Relaxed structures from a DFT study of these cases:
- interstitial H in CoSi (P213)
- a neutral Co vacancy in CoSi (P213)
- H trapped at a vacancy of Co in CoSi (P213)
- a neutral Si vacancy in CoSi (P213)
- H trapped at a vacancy of Si in CoSi (P213)
- H migration by the interstitial mechanism in CoSi (P213)

They can include metastable forms, forms that only their symmetry keeps from distorting, and reference structures, such as a clean host or a free molecule. Many lattices were held, and may come from another functional. Learned potentials proposed many of the starting structures, and made any amorphous part.

A supercell (64 Co, 1 H and 64 Si atoms), relaxed in r2SCAN:
129
Lattice="8.7669 0 8.7669 0 8.7669 8.7669 0 -8.7669 8.7669" pbc="T T T"
Co 1.556 -0.638 2.828
Si 0.675 1.511 2.883
Co 0.642 -3.743 5.024
Co 0.642 0.638 5.023
Si 1.497 -1.514 5.076
Si 1.508 2.876 5.067
Co 3.737 -1.558 5.949
Si 2.872 0.692 5.9
Co 1.551 -5.025 7.215
Co 1.551 -0.641 7.218
Co 5.934 -0.64 7.215
Co 1.554 3.744 7.214
Si 0.688 -2.878 7.26
Si 0.685 1.508 7.261
Si 5.068 1.506 7.261
Si 0.685 5.889 7.258
Co 2.832 -2.834 8.129
Si 3.697 -0.685 8.087
Co 2.833 1.553 8.128
Si 3.699 3.699 8.081
Co 0.626 -8.119 9.401
Si 1.499 -5.88 9.443
Co 0.64 -3.741 9.408
Co 5.024 -3.743 9.409
Co 0.642 0.64 9.405
Co 5.024 0.641 9.407
Co 0.642 5.025 9.406
Si 1.5 7.264 9.447
Si 1.507 -1.507 9.453
Si 5.89 -1.506 9.452
Si 1.507 2.877 9.451
Si 5.889 2.877 9.451
Co 3.747 -5.939 10.321
Si 2.878 -3.697 10.274
Co 3.744 -1.551 10.319
Co 8.127 -1.549 10.318
Si 2.878 0.685 10.274
Si 7.255 0.687 10.273
Co 3.745 2.831 10.317
Si 2.874 5.058 10.272
Co 1.552 -5.025 11.596
Co 5.943 -5.008 11.606
Si 0.685 -2.878 11.643
Si 5.069 -2.871 11.646
Co 1.553 -0.641 11.597
Co 5.935 -0.639 11.599
Si 0.689 1.507 11.643
Si 5.069 1.506 11.644
Co 1.552 3.742 11.599
Co 5.937 3.741 11.598
Si 0.685 5.89 11.642
Si 5.068 5.874 11.648
Co 2.835 -7.218 12.507
Si 3.691 -5.057 12.469
Co 2.831 -2.83 12.51
Co 7.218 -2.829 12.511
Si 3.698 -0.684 12.464
Si 8.081 -0.684 12.464
Co 2.833 1.551 12.509
Co 7.214 1.551 12.511
Si 3.7 3.695 12.465
Si 8.082 3.698 12.466
Co 2.83 5.928 12.511
Si 3.654 8.064 12.538
Co 5.022 -8.13 13.787
Si 5.899 -5.882 13.846
Co 0.64 -3.744 13.789
Co 5.025 -3.741 13.791
Si 1.506 -1.508 13.835
Si 5.892 -1.505 13.835
Co 0.642 0.641 13.79
Co 5.025 0.639 13.79
Si 1.508 2.876 13.835
Si 5.891 2.876 13.836
Co 5.024 5.021 13.795
Si 5.887 7.255 13.843
Co 3.746 -5.935 14.7
Co 8.128 -5.934 14.7
Si 2.877 -3.697 14.657
Si 7.263 -3.698 14.654
Co 3.744 -1.553 14.699
Co 8.126 -1.55 14.702
Si 2.877 0.685 14.653
Si 7.262 0.685 14.657
Co 3.744 2.832 14.7
Co 8.128 2.831 14.702
Si 2.877 5.063 14.66
Si 7.261 5.067 14.657
Co 5.935 -5.023 15.984
Si 5.069 -2.879 16.024
Co 1.548 -0.639 15.979
Co 5.935 -0.639 15.985
Si 0.682 1.507 16.022
Si 5.071 1.509 16.016
Co 5.936 3.742 15.983
Si 5.07 5.887 16.032
Si 8.083 -5.071 16.847
Si 3.695 -0.684 16.831
Si 8.086 -0.685 16.845
Si 3.7 3.699 16.848
Si 8.084 3.699 16.848
Si 8.078 8.081 16.846
Co 7.213 -7.214 16.891
Co 2.832 -2.827 16.897
Co 7.227 -2.843 16.882
Co 2.832 1.553 16.886
Co 7.212 1.552 16.897
Co 7.216 5.935 16.893
Co 5.023 -3.74 18.174
Si 5.917 -1.535 18.19
Co 5.022 0.641 18.172
Si 5.896 2.885 18.223
Si 7.264 -3.702 19.041
Si 2.805 0.732 19.023
Si 7.277 0.689 19.042
Si 7.264 5.073 19.038
Co 8.124 -5.934 19.084
Co 3.745 -1.553 19.087
Co 8.124 -1.551 19.085
Co 8.13 2.836 19.085
H 4.586 -0.192 19.527
Co 5.937 -0.639 20.363
Si 5.085 1.582 20.459
Si 8.093 -0.686 21.234
Si 8.088 3.702 21.232
Co 7.212 -2.828 21.277
Co 7.223 1.553 21.278
Si 7.261 0.684 23.424
Co 8.126 -1.552 23.467

A supercell (64 Co, 1 H and 64 Si atoms), relaxed in r2SCAN:
129
Lattice="8.7669 0 8.7669 0 8.7669 8.7669 0 -8.7669 8.7669" pbc="T T T"
Co 1.564 -0.686 2.831
Si 0.629 1.331 2.924
Co 0.64 -3.75 5.022
Si 1.512 -1.526 5.08
Co 0.64 0.615 5.054
Si 1.507 2.876 5.077
Co 3.749 -1.552 5.934
Si 2.878 0.683 5.891
Co 1.556 -5.014 7.194
Co 1.555 -0.644 7.219
Co 5.939 -0.638 7.212
Co 1.554 3.744 7.214
Si 0.686 -2.876 7.258
Si 0.687 1.507 7.268
Si 5.069 1.504 7.256
Si 0.688 5.89 7.26
Co 2.835 -2.828 8.121
Si 3.702 -0.683 8.079
Co 2.834 1.552 8.127
Si 3.697 3.698 8.08
Si 1.563 -5.85 9.35
Co 0.648 -8.122 9.407
Co 0.642 -3.743 9.404
Co 5.029 -3.742 9.403
Si 5.894 -1.508 9.45
Co 0.64 0.64 9.406
Co 5.025 0.639 9.403
Si 5.875 2.876 9.439
Co 0.64 5.02 9.404
Si 1.508 7.254 9.444
Si 1.511 -1.501 9.452
Si 1.507 2.876 9.451
Co 3.731 -5.925 10.314
Si 2.896 -3.673 10.265
Co 8.131 -1.556 10.318
Co 3.752 -1.543 10.316
Si 2.879 0.687 10.271
Si 7.25 0.669 10.259
Co 3.745 2.83 10.317
Si 2.878 5.067 10.271
H 0.768 -5.918 10.927
Co 5.933 -5.028 11.596
Co 1.621 -4.932 11.635
Si 5.071 -2.877 11.645
Co 1.556 -0.634 11.598
Co 5.94 -0.642 11.6
Si 0.686 1.507 11.642
Si 5.073 1.505 11.641
Co 1.554 3.739 11.595
Co 5.937 3.741 11.591
Si 0.685 5.875 11.642
Si 5.069 5.89 11.64
Si 0.69 -2.846 11.654
Co 2.801 -7.216 12.505
Si 3.724 -5.075 12.478
Co 2.848 -2.81 12.525
Co 7.213 -2.845 12.51
Si 3.705 -0.679 12.463
Si 8.071 -0.722 12.485
Co 7.225 1.543 12.511
Co 2.836 1.551 12.508
Si 3.701 3.696 12.461
Si 8.043 3.72 12.5
Co 2.838 5.928 12.509
Si 3.702 8.077 12.464
Co 5.018 -8.126 13.784
Si 5.892 -5.893 13.836
Co 0.639 -3.74 13.787
Co 5.029 -3.744 13.796
Si 1.51 -1.5 13.838
Si 5.889 -1.511 13.838
Co 0.642 0.64 13.787
Co 5.032 0.64 13.787
Si 1.508 2.873 13.827
Si 5.89 2.872 13.836
Co 5.029 5.021 13.785
Si 5.891 7.264 13.833
Si 2.886 5.069 14.65
Co 3.745 -5.94 14.702
Co 8.129 -5.937 14.701
Si 2.881 -3.697 14.656
Si 7.262 -3.703 14.658
Co 3.749 -1.55 14.704
Co 8.124 -1.559 14.706
Si 2.882 0.682 14.65
Si 7.258 0.683 14.665
Co 3.749 2.829 14.696
Co 8.127 2.831 14.704
Si 7.261 5.076 14.662
Co 5.935 -5.025 15.98
Si 5.07 -2.878 16.028
Co 1.554 -0.639 15.983
Co 5.937 -0.642 15.984
Si 0.685 1.501 16.017
Si 5.073 1.504 16.025
Co 5.94 3.743 15.979
Si 5.075 5.893 16.023
Si 8.078 -5.067 16.844
Si 3.702 -0.69 16.849
Si 8.083 -0.685 16.85
Si 3.716 3.705 16.831
Si 8.083 3.697 16.849
Si 8.086 8.082 16.848
Co 7.215 -7.215 16.89
Co 2.834 -2.834 16.892
Co 7.217 -2.831 16.893
Co 2.844 1.541 16.874
Co 7.215 1.553 16.894
Co 7.219 5.937 16.893
Co 5.024 -3.743 18.172
Si 5.89 -1.504 18.218
Co 5.019 0.642 18.175
Si 5.888 2.876 18.218
Si 7.257 -3.691 19.036
Si 2.868 0.694 19.041
Si 7.259 0.687 19.039
Si 7.262 5.065 19.038
Co 8.106 -5.949 19.087
Co 3.745 -1.552 19.083
Co 8.128 -1.55 19.084
Co 8.127 2.83 19.084
Co 5.935 -0.637 20.363
Si 5.061 1.506 20.406
Si 8.081 -0.679 21.231
Si 8.082 3.693 21.229
Co 7.212 -2.825 21.275
Co 7.213 1.552 21.276
Si 7.261 0.684 23.419
Co 8.131 -1.551 23.468

A supercell (63 Co, 1 H and 64 Si atoms), relaxed in r2SCAN:
128
Lattice="8.7669 0 8.7669 0 8.7669 8.7669 0 -8.7669 8.7669" pbc="T T T"
Si 0.683 1.528 2.815
H 1.805 0.167 3.921
Co 0.642 -3.753 5.032
Co 0.652 0.59 4.951
Si 1.507 -1.562 5.133
Si 1.511 2.884 5.068
Co 3.744 -1.546 5.934
Si 2.91 0.688 5.939
Co 1.553 -5.025 7.215
Co 1.548 -0.627 7.218
Co 5.936 -0.639 7.215
Co 1.552 3.746 7.217
Si 0.678 -2.881 7.267
Si 0.69 1.514 7.271
Si 5.078 1.513 7.265
Si 0.688 5.9 7.271
Co 2.83 -2.829 8.126
Si 3.702 -0.687 8.089
Co 2.839 1.56 8.134
Si 3.698 3.706 8.082
Co 0.653 -8.141 9.44
Si 1.511 -5.879 9.447
Co 0.64 -3.739 9.407
Co 5.019 -3.748 9.405
Si 5.886 -1.507 9.449
Co 0.642 0.642 9.408
Co 5.027 0.641 9.407
Si 5.887 2.882 9.45
Co 0.641 5.025 9.409
Si 1.507 -1.505 9.456
Si 1.508 2.883 9.457
Si 1.538 7.298 9.493
Co 3.734 -5.958 10.335
Si 2.877 -3.701 10.272
Co 3.741 -1.552 10.317
Si 2.879 0.688 10.277
Si 7.271 0.679 10.281
Co 3.745 2.838 10.32
Si 2.864 5.084 10.281
Co 8.176 -1.551 10.359
Co 1.556 -5.025 11.603
Co 5.931 -5.028 11.597
Si 0.685 -2.877 11.645
Si 5.061 -2.884 11.641
Co 1.552 -0.64 11.599
Co 5.92 -0.645 11.588
Si 0.686 1.504 11.645
Si 5.07 1.509 11.641
Co 1.558 3.739 11.607
Co 5.936 3.744 11.6
Si 0.69 5.875 11.65
Si 5.07 5.886 11.641
Si 3.736 8.074 12.424
Co 2.792 -7.277 12.5
Si 3.697 -5.068 12.466
Co 2.828 -2.833 12.51
Co 7.208 -2.84 12.505
Si 3.693 -0.685 12.465
Si 8.029 -0.691 12.461
Co 2.833 1.552 12.51
Co 7.223 1.551 12.504
Si 3.701 3.695 12.465
Si 8.085 3.698 12.462
Co 2.801 5.981 12.513
Co 5.023 -8.127 13.785
Si 5.89 -5.891 13.833
Co 0.638 -3.745 13.794
Co 5.022 -3.744 13.791
Si 1.504 -1.506 13.837
Si 5.884 -1.509 13.832
Co 0.639 0.639 13.792
Co 5.024 0.641 13.786
Si 1.508 2.87 13.84
Si 5.892 2.876 13.834
Co 5.015 5.025 13.784
Si 5.893 7.26 13.833
Co 3.739 -5.939 14.691
Co 8.125 -5.936 14.703
Si 2.875 -3.695 14.658
Si 7.257 -3.699 14.655
Co 3.742 -1.552 14.699
Co 8.123 -1.543 14.698
Si 2.877 0.687 14.657
Si 7.253 0.687 14.658
Co 3.747 2.828 14.703
Co 8.143 2.81 14.697
Si 2.888 5.057 14.662
Si 7.263 5.068 14.659
Co 5.932 -5.023 15.982
Si 5.066 -2.875 16.027
Co 1.549 -0.633 15.982
Co 5.934 -0.639 15.98
Si 0.684 1.506 16.029
Si 5.065 1.506 16.033
Co 5.94 3.745 15.979
Si 5.069 5.891 16.027
Si 8.081 -5.066 16.845
Si 3.697 -0.68 16.84
Si 8.083 3.699 16.849
Co 7.225 -7.219 16.903
Co 2.83 -2.823 16.894
Co 7.215 -2.831 16.888
Si 8.078 -0.681 16.85
Co 2.822 1.547 16.906
Co 7.215 1.553 16.894
Si 3.699 3.689 16.854
Co 7.218 5.943 16.907
Si 8.086 8.08 16.857
Co 5.014 -3.733 18.176
Si 5.893 -1.507 18.213
Co 5.014 0.63 18.177
Si 5.882 2.87 18.219
Si 7.257 -3.693 19.038
Si 7.263 0.687 19.036
Si 7.258 5.067 19.039
Co 8.116 -5.915 19.068
Co 8.128 -1.553 19.084
Co 3.723 -1.541 19.098
Si 2.826 0.624 19.075
Co 8.128 2.831 19.086
Co 5.951 -0.648 20.356
Si 5.076 1.497 20.403
Si 8.087 -0.688 21.233
Si 8.081 3.695 21.23
Co 7.216 -2.835 21.277
Co 7.216 1.55 21.278
Si 7.262 0.685 23.425
Co 8.125 -1.552 23.473

A supercell (63 Co, 1 H and 64 Si atoms), relaxed in r2SCAN:
128
Lattice="8.7669 0 8.7669 0 8.7669 8.7669 0 -8.7669 8.7669" pbc="T T T"
H 0.482 -0.824 2.491
Si 0.726 1.521 2.861
Co 0.647 -3.752 5.032
Co 0.639 0.614 4.985
Si 1.507 -1.502 5.093
Si 1.506 2.877 5.071
Co 3.744 -1.55 5.938
Si 2.869 0.674 5.877
Co 1.555 -5.024 7.218
Co 1.545 -0.633 7.224
Co 5.937 -0.64 7.217
Co 1.551 3.746 7.217
Si 0.687 -2.875 7.264
Si 0.687 1.511 7.265
Si 5.068 1.506 7.255
Si 0.69 5.896 7.264
Co 2.833 -2.83 8.13
Si 3.696 -0.682 8.08
Co 2.832 1.552 8.123
Si 3.7 3.697 8.079
Co 0.644 -8.141 9.429
Co 0.639 -3.741 9.408
Co 5.026 -3.743 9.408
Si 5.878 -1.501 9.447
Co 0.639 0.641 9.408
Co 5.024 0.644 9.403
Si 1.511 2.874 9.449
Si 5.889 2.885 9.449
Co 0.65 5.027 9.411
Si 1.564 7.29 9.433
Si 1.513 -5.881 9.455
Si 1.505 -1.507 9.456
Co 3.737 -5.949 10.33
Si 2.881 -3.697 10.273
Co 3.743 -1.55 10.319
Si 2.877 0.687 10.273
Si 7.245 0.708 10.272
Co 3.747 2.834 10.318
Si 2.868 5.082 10.282
Co 8.228 -1.53 10.389
Co 1.559 -5.012 11.604
Co 5.936 -5.026 11.599
Si 0.684 -2.874 11.647
Si 5.067 -2.882 11.642
Co 1.551 -0.641 11.599
Co 5.932 -0.644 11.583
Si 0.684 1.496 11.645
Si 5.067 1.51 11.643
Co 1.569 3.71 11.604
Co 5.937 3.746 11.6
Si 0.687 5.788 11.647
Si 5.059 5.895 11.647
Si 3.651 8.113 12.43
Co 2.814 -7.236 12.5
Si 3.701 -5.068 12.466
Co 2.832 -2.832 12.512
Co 7.223 -2.835 12.498
Si 3.694 -0.685 12.465
Si 7.986 -0.662 12.545
Co 2.837 1.547 12.512
Co 7.218 1.556 12.505
Si 3.706 3.692 12.466
Si 8.088 3.7 12.465
Co 2.788 5.98 12.51
Co 5.021 -8.13 13.784
Si 5.887 -5.894 13.834
Co 0.639 -3.743 13.795
Co 5.027 -3.744 13.79
Si 1.504 -1.508 13.834
Si 5.876 -1.519 13.843
Co 0.638 0.636 13.792
Co 5.027 0.638 13.789
Si 1.511 2.867 13.845
Si 5.891 2.88 13.837
Co 5.011 5.027 13.785
Si 5.879 7.264 13.827
Co 3.739 -5.944 14.693
Co 8.126 -5.935 14.702
Si 2.878 -3.702 14.654
Si 7.261 -3.7 14.657
Co 3.742 -1.553 14.699
Co 8.119 -1.545 14.707
Si 2.88 0.688 14.658
Si 7.254 0.704 14.677
Co 3.748 2.829 14.707
Co 8.133 2.827 14.704
Si 2.881 5.067 14.66
Si 7.26 5.073 14.66
Co 5.934 -5.025 15.981
Si 5.069 -2.878 16.029
Co 1.552 -0.633 15.976
Co 5.935 -0.639 15.985
Si 0.687 1.51 16.026
Si 5.063 1.508 16.039
Co 5.941 3.75 15.984
Si 5.072 5.893 16.03
Si 8.083 -5.066 16.848
Si 3.702 -0.68 16.838
Si 8.087 8.093 16.841
Co 7.221 -7.213 16.895
Co 2.842 -2.837 16.881
Co 7.214 -2.832 16.893
Si 8.077 -0.684 16.856
Co 2.822 1.547 16.91
Co 7.213 1.556 16.901
Si 3.7 3.692 16.856
Si 8.084 3.702 16.854
Co 7.226 5.959 16.927
Co 5.014 -3.734 18.18
Si 5.886 -1.507 18.221
Co 5.005 0.63 18.182
Si 5.881 2.872 18.223
Si 7.258 -3.695 19.041
Si 7.258 0.683 19.04
Si 7.262 5.061 19.041
Co 8.131 -5.928 19.084
Co 8.124 -1.552 19.087
Co 3.712 -1.537 19.103
Si 2.816 0.63 19.099
Co 8.131 2.829 19.086
Co 5.933 -0.643 20.361
Si 5.071 1.502 20.407
Si 8.079 -0.689 21.233
Si 8.082 3.684 21.239
Co 7.211 -2.834 21.279
Co 7.214 1.548 21.278
Si 7.258 0.685 23.422
Co 8.123 -1.554 23.472

A supercell (64 Co, 1 H and 63 Si atoms), relaxed in r2SCAN:
128
Lattice="8.7669 0 8.7669 0 8.7669 8.7669 0 -8.7669 8.7669" pbc="T T T"
Co 1.57 -0.648 2.842
H 1.289 0.9 3.483
Co 0.636 -3.745 5.023
Co 0.649 0.62 5.032
Si 1.48 2.862 5.012
Si 1.506 -1.512 5.073
Co 3.75 -1.559 5.942
Si 2.88 0.685 5.896
Co 1.555 -5.025 7.219
Co 1.558 -0.644 7.219
Co 5.937 -0.637 7.212
Si 0.687 1.501 7.248
Co 1.551 3.739 7.193
Si 0.684 -2.882 7.264
Si 5.071 1.506 7.266
Si 0.685 5.885 7.254
Co 2.828 -2.829 8.13
Si 3.701 -0.684 8.084
Co 2.83 1.555 8.129
Si 3.694 3.699 8.075
Co 0.622 -8.146 9.342
Co 0.635 -3.751 9.405
Co 5.023 -3.743 9.405
Co 0.634 0.642 9.402
Co 5.026 0.636 9.409
Si 1.502 2.88 9.445
Co 0.636 5.02 9.4
Si 1.472 -5.945 9.526
Si 1.503 -1.505 9.453
Si 5.902 -1.495 9.455
Si 5.894 2.874 9.457
Si 1.505 7.271 9.461
Co 3.736 -5.94 10.327
Si 2.882 -3.69 10.268
Co 3.748 -1.549 10.318
Co 8.134 -1.546 10.324
Si 2.877 0.688 10.27
Si 7.333 0.719 10.329
Co 3.741 2.833 10.317
Si 2.874 5.069 10.271
Co 1.569 -4.959 11.582
Co 5.937 -5.016 11.596
Si 0.68 -2.869 11.646
Si 5.072 -2.87 11.645
Co 1.55 -0.633 11.593
Co 5.934 -0.632 11.591
Si 0.681 1.51 11.641
Si 5.06 1.505 11.64
Co 1.549 3.749 11.594
Co 5.942 3.746 11.595
Si 0.689 5.902 11.647
Si 5.073 5.887 11.644
Si 8.096 -0.629 12.44
Si 8.136 3.624 12.432
Co 2.839 -7.226 12.53
Si 3.686 -5.077 12.465
Co 2.834 -2.816 12.521
Co 7.219 -2.809 12.511
Si 3.696 -0.681 12.461
Co 2.824 1.558 12.51
Co 7.149 1.569 12.529
Si 3.696 3.698 12.462
Co 2.835 5.932 12.518
Si 3.703 8.077 12.465
Co 5.026 -8.134 13.795
Si 5.889 -5.887 13.834
Co 0.631 -3.744 13.782
Co 5.021 -3.744 13.783
Si 1.502 -1.505 13.832
Si 5.895 -1.498 13.834
Co 0.633 0.641 13.784
Co 5.007 0.63 13.794
Si 1.503 2.881 13.837
Si 5.881 2.883 13.841
Co 5.019 5.02 13.788
Si 5.891 7.256 13.835
Si 2.874 -3.704 14.649
Si 7.268 0.686 14.646
Si 7.263 5.056 14.645
Co 3.751 -5.941 14.702
Co 8.125 -5.933 14.701
Si 7.259 -3.691 14.654
Co 3.747 -1.557 14.707
Co 8.131 -1.551 14.71
Si 2.872 0.689 14.656
Co 3.74 2.832 14.708
Co 8.131 2.823 14.696
Si 2.875 5.067 14.661
Co 5.939 -5.02 15.979
Si 5.068 -2.877 16.028
Co 1.561 -0.643 15.967
Co 5.935 -0.632 15.981
Si 0.686 1.51 16.02
Si 5.061 1.506 16.032
Co 5.934 3.746 15.982
Si 5.07 5.888 16.03
Si 8.078 -0.683 16.849
Si 8.082 3.696 16.841
Si 8.075 8.076 16.841
Co 7.212 -7.211 16.902
Si 8.084 -5.073 16.854
Co 2.823 -2.831 16.895
Co 7.211 -2.828 16.899
Si 3.689 -0.683 16.855
Co 2.822 1.56 16.894
Co 7.207 1.555 16.897
Si 3.686 3.695 16.861
Co 7.212 5.935 16.894
Co 5.019 -3.749 18.171
Si 5.882 -1.503 18.219
Co 5 0.64 18.179
Si 5.881 2.876 18.222
Si 7.264 -3.703 19.043
Si 7.252 0.688 19.038
Si 7.262 5.076 19.041
Co 8.119 -5.928 19.079
Co 3.742 -1.56 19.091
Co 8.124 -1.551 19.085
Si 2.819 0.71 19.055
Co 8.126 2.832 19.085
Co 5.935 -0.639 20.363
Si 5.055 1.504 20.416
Si 8.077 -0.686 21.23
Si 8.078 3.705 21.229
Co 7.216 -2.835 21.282
Co 7.208 1.557 21.276
Si 7.26 0.688 23.423
Co 8.126 -1.557 23.466
